Calculations on double perovskite CoO6Sr2Te with r2SCAN+U shifted to the HSE06 gap yield a long-wavelength index of refraction of 1.95, an optical permittivity ε_opt of 3.81, a RI at 589 nm of 1.99, a static electronic birefringence of 0.011, a birefringence (λ = 589 nm) of 0.011 and a Vd of 31.
Calculations on PSe (#14) with r2SCAN+rVV10 yield a me* along b of 0.70 m_0, an electron effective mass in a direction tilted 11 degrees from the perpendicular to the ab plane of 2.4 m_0 and an electron mass 11° off the a-axis of 3.0 m_0.